First-principles data

[r²SCAN+SOC] Zr3NbC2N2 [R-3m], W substituting for Nb, 1 in 4 (remark: doubtful: it includes the strain energy of another functional's geometry): substitutional energy = 1.61 eV
[hybrid DFT (HSE06)] V3CrMn [C2/c, no. 15], Re-on-Mn substitution, 1 in 6: substitutional energy = -1.91 eV
[OFR2] Cu3Al [Pm-3n, no. 223], Pb-on-Al substitution, 1 in 8 (remark: doubtful: it includes the strain energy of another functional's geometry): substitutional energy = 1.47 eV
[DFT (r2SCAN)] α-BiFeO3, Hf-on-Fe substitution, 1 in 6 (remark: doubtful): substitutional energy = -4.87 eV